Calculated properties

1. triclinic Mn3(SeO3)4 [P-1]: HSE06 theoretical band gap of the monolayer 2.34 eV
2. tetragonal La2Au4GeSi3 [P-4m2], (112) slab, top layer AuSi, then La2Au2GeSi: r2SCAN surface energy γ 0.92 J/m^2
3. monoclinic UGeSe4 [P2/m]: HSE06 theoretical band gap of the monolayer 0.93 eV
4. tetragonal DyPS4 [I4_1/acd], magnesium replacing dysprosium, 8a site at (0, 0.25, 0.38): r²SCAN with HSE06 band edges (remark: 4f levels left out) (0/-1) CTL above the VBM 0.77 eV, (0/-1) CTL below the CBM 2.44 eV
5. orthorhombic Bi2GeO5 [Cmc2_1], germanium vacancy, growth conditions most conducive to defect formation: r²SCAN with HSE06 band edges defect formation energy ΔH_D,q (q = -4, E_F = E_V) 11.22 eV
6. trigonal BaNbSbO6 [P-31c], antimony vacancy: r²SCAN with HSE06 band edges (-3/-5) CTL above the VBM 3.49 eV, (-3/-5) CTL below the CBM 0.72 eV
7. tetragonal MgP2 [P4_32_12], magnesium vacancy: HSE06 (remark: further charges may be stable) (+1/0) CTL above the VBM 0.42 eV, (+1/0) CTL below the CBM 1.73 eV, (0/-1) CTL above the VBM 0.75 eV, (0/-1) CTL below the CBM 1.40 eV, (-1/-2) CTL above the VBM 1.19 eV, (-1/-2) CTL below the CBM 0.97 eV
8. tetragonal Nb2Ir2GaSb [I-42d], tellurium replacing antimony: HSE06 (remark: further charges may be stable) (+1/0) CTL above the VBM 0.97 eV, (+1/0) CTL below the CBM 0.00 eV
9. 3C-SiC, hydrogen replacing carbon: r²SCAN with HSE06 band edges (remark: further charges may be stable) free-to-bound emission linewidth at 300 K (electron capture in charge state +3) 0.47 eV
10. monoclinic In2Sn2S3 [C2/c], (110) slab, top layer In, then S: r²SCAN+rVV10 In surface-atom displacement along the outward normal, referenced to the slab center -0.58 Å
11. tetragonal BaSr3S4 [P4/mmm], (111) slab, top layer a half layer of BaS, then SrS, from the bulk band edges: HSE06 EA 1.78 eV
12. monoclinic Bi6HfO8(PO4)2 [C2], interstitial oxygen: r²SCAN with HSE06 band edges ZPL of the conduction-band-to-defect transition (initial charge state -1) 2.49 eV, reorganisation energy λ for electron capture by a centre of charge -1 1.53 eV, average vibrational quantum for electron capture by a centre of charge -1 48 meV, classical activation energy for non-radiative electron capture by a centre of charge -1 0.15 eV, vertical emission energy for radiative electron capture by the -1 state 0.96 eV, free-to-bound emission linewidth at 300 K (electron capture in charge state -1) 0.75 eV
13. monoclinic ZnSiAsP [Cc], arsenic vacancy: HSE06 (+1/0) CTL above the VBM 0.70 eV, (+1/0) CTL below the CBM 1.11 eV, (0/-1) CTL above the VBM 1.12 eV, (0/-1) CTL below the CBM 0.69 eV
14. monoclinic BaSrMgSi2O7 [P2_1], aluminum replacing silicon, 2a site at (0.46, 0.2, 0.88): HSE06 (0/-1) CTL above the VBM 1.12 eV, (0/-1) CTL below the CBM 5.17 eV
15. B3 MgS, (210) slab, top layer a half layer of Mg, then S, from the bulk band edges: r2SCAN EA 2.57 eV
16. tetragonal K3O(NO2) [I4cm], (110) slab, top layer O, then K2O2N2, from the bulk band edges: HSE06 EA 2.05 eV